Simulation summary

crystal & space group & system & method & result \\
\hline
diamond cubic Si & Fd-3m & Se on Si's site next to interstitial O, charge 0, Cs symmetry & r²SCAN & average O–Si bond length (2 bonds of the defect O, 64-site supercell, single k-point) 1.618 Å; net spin magnetic moment 0 μ_B \\
β-Si3N4 & - & O_N-P_Si complex, Cs-symmetric defect, net charge 0 & PBEsol at r2SCAN's lattice & mean separation of the defect's oxygen atom from 2 neighbouring silicon atoms 1.645 Å \\
4H-SiC & - & O_C defect, polytype 4H, total charge Q = 0, local symmetry Cs & r²SCAN & mean separation of the defect's oxygen atom from 2 neighbouring silicon atoms 1.676 Å; net spin magnetic moment 0 μ_B \\